Simulation summary

1. Si-terminated TiSi(210) (unit cell with b < c < a) with an adsorbed layer of NH, cell cross-section 0.97 nm^2: r2SCAN+rVV10//rev-vdW-DF2 (remark: not checked against measurements; the surface itself rearranges) E_f per adsorbate at 14.4 nm⁻² (average, referenced to NH3(g) and H2(g)) -0.35 eV, E_f per adsorbate at 16.4 nm⁻² (average, referenced to NH3(g) and H2(g)) -0.25 eV, E_f per adsorbate at 18.5 nm⁻² (average, referenced to NH3(g) and H2(g)) -0.07 eV
2. amorphous SiO2 with an orthorhombic Hf0.5Zr0.5O2(100) overlayer, Si atom (bonded to 4 O at 1.56 to 1.82 Å; 2.8 Å from the defect's centre; 4.6 Å into the amorphous SiO2 from the interface) at an O vacancy (charge +2; 3.3 Å into the amorphous SiO2 from the interface) in a stack: r2SCAN ΔSCF on HSE06 geometries (remark: atoms' shifts narrowly missed their lab check; one small model of the interface; the alloy is an ordered stand-in; the frozen core made Si's shifts 12% too large in test molecules) Si 2p core-level shift relative to the same atom in the defect-free structure 2.10 eV
3. gas-phase dissociative electron attachment e⁻ + AlMeF2 → AlF2 + CH3⁻: ωB97M-V//ωB97X-D3(BJ) (remark: not checked against measurements) thermochemical onset at 0 K 3.68 eV
4. CCCCO/Mo(110) adsorption system: rev-vdW-DF2 Bader charge on the adsorbate (net) -2.30 e, adsorbate-induced work function change, one adsorbate per 1.12 nm² 0.27 eV, highest adsorbate normal-mode frequency (harmonic approximation) 1453 cm-1
5. gaseous chd, name: 1,3-cyclohexadiene: r2SCAN-D4//ωB97X-D3(BJ) (remark: this method's mean absolute error is over its lab check's limit) vertical ionisation energy (VIE) 8.02 eV
6. free-standing monolayer 1H-WS2 with a vacancy of one W and three of its S neighbours (cut from the upper face), supercell containing 77 atoms, periodic in-plane: HSE06+rVV10 on r2SCAN+rVV10 geometries highest filled level relative to the vacuum (upper face) -5.92 eV, lowest empty level relative to the vacuum (upper face) -4.55 eV
7. Al2O3, aluminum recoil atom, corundum, CN = 6 (O), 190 atoms, 0 K, one run with E_PKA = 81 eV, direction [1 -0.12 -0.88 -0.05], 38° off a PKA-to-ligand vector, impact parameter b = 0.8 Å to Al 2.7 Å ahead: DFT (r2SCAN) (remark: not checked against measurements) trajectory maximum of E_pot − E_pot(perfect crystal) 55.07 eV
8. interstitial H near the Si3N4/Si(001) interface, 1.6 Å into the Si from interface 2, bonded to 2 Si at charge +1, bonded to 1 Si at charge -1: hybrid DFT (HSE06) (remark: one site in one model; this method missed its lab check) isotropic hyperfine coupling constant A_iso of the 29Si nucleus with the most spin density, charge state 0 -302.3 MHz
9. PdAsSe (P2_13), geometry optimized at the r²SCAN level: r2SCAN + Boltzmann transport with a constant mean free path (remark: this method missed its lab check; the mean Hall coefficient's sign depends on the scattering that is assumed) ordinary RH at 295 K (low-field limit, negative if electron-like) 2.43 ×10⁻¹⁰ m³/C
10. [Fe(HCO3)(OH)(H2O)4]+ in aqueous media, octahedral, sextet, ligand bound by 1 O, protonated at O; ligand, in any protonation state: carbonate: B3LYP-D4/C-PCM with no outer waters harmonic wavenumber of the highest-frequency mode 3812 cm-1
11. Al7BN8 (Cm), Ta substitutional on B (TaB), chemically ordered alloy, growth conditions giving the lowest formation energy, Δμ(Ta) = -0.86 eV, Δμ(B) = -0.91 eV with respect to elemental Ta and B: r2SCAN with HSE06 band edges (remark: the host itself is unstable; the chemical potentials are unsure; not converged with the cell's size; not checked against measurements) formation energy in the +2 charge state with the Fermi level at the valence band maximum -5.67 eV, formation energy in the +1 charge state with the Fermi level at the valence band maximum -2.55 eV, formation energy in the 0 charge state with the Fermi level at the valence band maximum 1.18 eV, formation energy in the -1 charge state with the Fermi level at the valence band maximum 6.01 eV, formation energy in the -2 charge state with the Fermi level at the valence band maximum 11.15 eV, formation energy in the -3 charge state with the Fermi level at the valence band maximum 16.55 eV
12. bimolecular gas-phase exchange Al(CH3)2Cl + Zn(C2H5)2 → Al(C2H5)(CH3)Cl + Zn(C2H5)(CH3): collision-limit rate theory on PW6B95-D3(BJ)//ωB97X-D3(BJ) (remark: not checked against measurements; no saddle was found, and the real rate may be far lower) upper limit to log₁₀ k at 100 °C (high-pressure limit, k in cm³ molecule⁻¹ s⁻¹) -9.6, upper limit to log₁₀ k at 200 °C (high-pressure limit, k in cm³ molecule⁻¹ s⁻¹) -9.6, upper limit to log₁₀ k at 300 °C (high-pressure limit, k in cm³ molecule⁻¹ s⁻¹) -9.5, upper limit to log₁₀ k at 400 °C (high-pressure limit, k in cm³ molecule⁻¹ s⁻¹) -9.5
13. gas-phase dissociative ionization e⁻ + TaCpCl4 → TaCl4 + Cp⁺ + 2 e⁻: B2GP-PLYP-D3(BJ)//ωB97X-D3(BJ) (remark: not checked against measurements) thermochemical onset at 0 K 11.39 eV
14. gaseous WCl4(OH), name: tetrachloro(hydroxo)tungsten: ωB97X-D3(BJ) W Hirshfeld charge 0.59 e, minimum Hirshfeld atomic charge q(Cl) -0.21 e, maximum Cl partial atomic charge (Hirshfeld) -0.09 e, charge on the hydroxy group from Hirshfeld population analysis -0.04 e, Hirshfeld spin population on the W atom 0.75, min. Hirshfeld spin on one Cl atom 0.05
15. GaAs (F-43m) with Si on 3.12% of the Ga sites (6.9×10²⁰ cm⁻³), periodic array of neutral dopants, at the undoped r2SCAN lattice, no spin-orbit coupling: DFT (r2SCAN) (remark: not checked against measurements) M_rms·V_cell for dopant scattering of electrons (q = 0.96 Å⁻¹, states 0.42 eV from Ec) 70 eV Å³
16. ferroelectric Pca2_1 Hf0.5Zr0.5O2(001) film sandwiched between W(110) electrodes under short-circuit conditions, 8 cation layers, ordered cation arrangement, mismatch taken up by straining the bcc W, abrupt interfaces, no domain walls, P = 0 taken at cubic fluorite: TASK on r2SCAN+rVV10 geometries (remark: not checked against measurements) Ez in the film (+z along the out-of-plane polarization) 1.8 MV/cm
17. SiH3Cl adsorption complex on clean Co(0001), coverage 1.19 per nm², reacted: split into SiH2Cl (on Co) and H (on Co), 1 Si-H bond opened: vdW-DF2 (remark: the same calculation in r2SCAN+rVV10 missed its lab check) reactive chemisorption energy, gas-phase reference (negative = exothermic) -0.78 eV
18. polar Pca2₁ phase of HfO2 with 3.12 cat.% Mg and compensating vacancies on 1.56% of O sites, film orientation (001), biaxial strain -2%, one Hf31MgO63 SQS, switching path: uniform, via tetragonal: DFT (PBEsol) (remark: the same calculation in r2SCAN+rVV10 missed its lab check; real films switch at far lower fields) intrinsic coercive field from the maximum slope of the switching path, forward 15.3 MV/cm, intrinsic switching field from the maximum slope of the energy path, backward 13.6 MV/cm
19. SiCl2SiCl3(ads) → SiCl3(ads) + SiCl2(ads) on IrSi(011) with Si termination, axes b < a < c: harmonic transition-state theory on RPBE//rev-vdW-DF2 (remark: the barrier may be too low, as DFT didn't follow the whole path) log10 k_fwd (s⁻¹) at 200 °C 8.2, log10 k_fwd (s⁻¹) at 300 °C 9.0, log10 k_fwd (s⁻¹) at 400 °C 9.6, log10 of the reverse rate coefficient in s⁻¹ per surface site at 300 °C, for unit coverages of the reacting species -2.4
20. SiGe (F-43m) with In replacing 1.56% of the Si atoms (3.7×10²⁰ cm⁻³), atomically ordered alloy, neutral dopants on a regular lattice, r2SCAN cell of the dopant-free crystal, SOC off: TASK on r2SCAN geometries (remark: not checked against measurements) number of free holes per dopant atom 1
21. the Al vacancy on Al/Li-terminated L12 Al3Li(110), top atoms shifted to the lowest form found in the cut's own cell: RPBE + transition-state theory with r2SCAN vibrations (remark: the same calculation in r2SCAN missed its lab check on pure metals' adatoms; this form of the face wouldn't be stable in equilibrium) log10 of the defect diffusion coefficient along [001] in cm²/s at 300 °C -8.3
22. clean (-111)-oriented monoclinic HfO2 surface, intact adsorbed GaMe3, at a coverage of 0.76/nm²: r2SCAN on r2SCAN+rVV10 geometries E_vac(with adsorbate) − E_vac(without adsorbate) 0.09 eV
23. fluorinated β-Ga2O3(010) with 11.6 F/nm², ligand transfer F* + SiHCl(CH3)2 → H* + SiFCl(CH3)2, which hands H to a top Ga atom (originally bonded to 3 F and 2 O), 1.37 nm^2 surface supercell: HSE06-D3(BJ)//r2SCAN+rVV10 (remark: not checked against measurements; the surface is metastable, as it has a lower form) E_ads before reaction (negative = bound) -1.00 eV, ΔE_rxn (separated reactants → separated products) -0.59 eV, ΔE_rxn (separated reactants → adsorbed products, before desorption) -1.52 eV, desorption energy of the product molecule 0.93 eV
24. acac adsorbed on Si-terminated CoSi2(111), acac: acetylacetonate: rev-vdW-DF2 Bader charge on the adsorbate (net) -1.02 e, adsorbate-induced work function change, one adsorbate per 1.12 nm² -1.29 eV, highest adsorbate normal-mode frequency (harmonic approximation) 3108 cm-1
25. polar Pca2₁ phase of HfO2 with 9.38 cat.% Co and compensating vacancies on 4.69% of O sites, zero stress, single Hf29Co3O61 SQS, single domain, axis 1 ∥ long axis, axis 3 ∥ P (fluorite reference): DFT (r2SCAN) (remark: not checked against measurements) elastic modulus C11 335 GPa, elastic modulus C22 373 GPa, elastic modulus C33 376 GPa, elastic modulus C23 127 GPa, elastic modulus C13 111 GPa, elastic modulus C12 135 GPa
26. single N adatom on clean tetragonal W2N(001) (β-Mo2N structure): transition-state theory on r2SCAN+rVV10 with rev-vdW-DF2's prefactor (remark: this method missed its lab check on barriers; the adatom is metastable, as it's lower once it enters or rearranges the surface; the slab's magnetism may be an artefact; the surface is metastable, as it has a lower form) adatom hop rate per path along the second-easiest diffusion direction at 25 °C 1.1e-06 s⁻¹, adatom hop rate per path along the second-easiest diffusion direction at 100 °C 0.0073 s⁻¹, adatom hop rate per path along the second-easiest diffusion direction at 250 °C 170 s⁻¹, adatom hop rate per path along the second-easiest diffusion direction at 400 °C 43000 s⁻¹
27. Y3Os (Pnma), r²SCAN meta-GGA geometry, axes labelled b, a, c from longest to shortest: DFT (PBEsol) Fermi velocity averaged over the Fermi surface 2.41 ×10⁵ m/s
28. CH3-capped (101) facet of SiO2 in the α-cristobalite phase with 4.9 Si–CH3 bonds per nm², C atom (in C2H6N; bonded to 3 H and N; 0.2 Å above the adsorbate-free surface's top heavy atom; one of 2 alike) of reacted Sn(NMe2)4 (split into C7H21N3Sn (with CH3 from the slab, with no bond to the surface) and C2H6N (on Si)), at a coverage of 0.61/nm²: r2SCAN ΔSCF on r2SCAN+rVV10 geometries (remark: not checked against measurements; other products may be lower) ΔBE(C 1s) relative to C bound to 3 H and N in TDMASn vapor -0.92 eV, C 1s core-electron binding-energy shift excluding final-state relaxation, relative to C coordinated by 3 H and N in gas-phase Sn(NMe₂)₄ -0.09 eV, final-state (screening) part of the C 1s shift (relative to C bonded to 3 H and N in gaseous Sn(NMe2)4) -0.83 eV
29. amorphous InGaO_x (In/Ga = 1/5), O atom (bonded to 3 Ga; 3.05 Å from the defect) (the lower in shift of 2 such) at an O vacancy (charge 0; the missing O was bonded to 3 Ga; nearest metals Ga at 1.5 Å, Ga at 1.6 Å, Ga at 2.3 Å, In at 3.1 Å and Ga at 3.4 Å): DFT (r2SCAN) (remark: not checked against measurements; a learned potential made the glass; with the core hole its sign may differ) initial-state ΔBE(O 1s) vs. the O mean in the defect-free film 0.33 eV, initial-state chemical shift of the O 1s XPS binding energy from the same atom's defect-free value -0.18 eV
30. rutile SnO2 (P42/mnm), vacancy of O, charge +1, spin 1/2, about C2v symmetry, nucleus: Sn with 6 O at 2.06 to 2.08 Å, 3.76 Å from the atom with the most spin, mean of 2 alike: PBEsol on HSE06 geometries (remark: the isotropic part lacks core polarization) Fermi contact term of the ¹¹⁹Sn hyperfine interaction -288 MHz, ¹¹⁹Sn dipolar hyperfine coupling T (A∥ = a_iso + 2T) -0.70 MHz
31. reaction 4 Al(CH3CH(CH2)CH3)3(g) + 1/2 [RhCl3]2(g) → RhAl(s) + 3 Al(CH3CH(CH2)CH3)2Cl(g) + 6 CH3C(CH2)CH3(g) + 3 H2(g): rev-vdW-DF2 (remark: this method missed its lab check, putting depositions too far uphill) reaction energy without zero-point or thermal corrections -3.27 eV, ΔG_rxn (200 °C, each gas at 1 bar) -9.45 eV, ΔG_rxn (300 °C, each gas at 1 bar) -10.55 eV, ΔG_rxn (400 °C, each gas at 1 bar) -11.66 eV
32. amorphous In-Ga-Zn oxide (In:Ga:Zn = 2:3:1), In atom (bonded to 5 O; 3.06 Å from the defect) at interstitial H (charge -1; as H on metal; nearest metals In at 1.8 Å, Ga at 1.8 Å, Zn at 2.8 Å, Ga at 3.0 Å and In at 3.1 Å): DFT (r2SCAN) (remark: not checked against measurements; a learned potential made the glass; usually not the lowest form at this charge; without the cell's charged background, about 0.2 eV higher per unit of positive charge; with the core hole its sign may differ) initial-state ΔBE(In 1s) vs. the In mean in the defect-free film 0.01 eV, initial-state chemical shift of the In 1s XPS binding energy from the same atom's defect-free value -0.25 eV